crystal; space group; system; theory; remark; surface energy [J/m2]
Sr2Ni2As2N; C2/m; (010) surface, 4.0 Å film; HSEsol; doubtful: it includes the strain energy of another functional's geometry; 0.93
Ti2NbCN2; I4mm; (110) surface, 8.6 Å film; r²SCAN; -; 1.56
(11-20)-oriented CoCu6Al surface; R-3m; 4.0 Å film; SevenNet-l3i5 (machine-learned potential); -; 1.46
(10-10)-oriented Ti3ZnN surface; P63/mmc; 4.9 Å film; HSE; doubtful: it includes the strain energy of another functional's geometry; 2.18
V5Cu; Cmmm; (010) surface, 18.0 Å film; BEEF-vdW; doubtful: it includes the strain energy of another functional's geometry; 2.93
(10-10)-oriented Ti3Co2Ga3 surface; P-62m; 17.1 Å film; PET-OMat-S (machine-learned potential); -; 2.06
Ga2Al3As3Sb2; I-4m2; (100) surface, 6.2 Å film; GAM; doubtful: it includes the strain energy of another functional's geometry; 0.52
(110)-oriented ordered TaW0.2Mo0.8 surface; P4/mmm; 9.0 Å film; EAM (force field); -; 2.17
(001)-oriented Pb8Te surface; I4/mmm; 5.0 Å film; DFT-LDA; doubtful: it includes the strain energy of another functional's geometry; 0.32
(100)-oriented Nb8In surface; I4/mmm; 14.7 Å film; GGA-PBEsol; -; 2.73
(100)-oriented SrRu2SiP surface; I4mm; 6.2 Å film; optB86b-vdW; doubtful: it includes the strain energy of another functional's geometry; 1.96
Mg3RhCu2; P-3m1; (10-10) surface, 11.4 Å film; PET-OMAD-S (machine-learned potential); -; 1.29
(110)-oriented Ir2Co2NiAl5 surface; P2/m; 7.9 Å film; r²SCAN; -; 2.76
L12 AuCu3; Pm-3m; (311) surface, 6.7 Å film; EAM (force field); -; 1.55
(001)-oriented La2AsSe surface; I41/amd; 12.1 Å film; r²SCAN+SOC; -; 0.63
(010)-oriented Cs4PtO4 surface; C2/m; 9.9 Å film; SG4; doubtful: it includes the strain energy of another functional's geometry; 0.40